According to r2SCAN, W<sub>2</sub>Ir<sub>6</sub>B (space group P-3m1) has a volumetric mass density of 20.34 g/cm³, an energy relative to the most stable decomposition products of 251 meV/atom, a crystal binding energy relative to isolated atoms of 7.32 eV atom⁻¹ and a DOS at the Fermi level of 1.02 per eV per atom.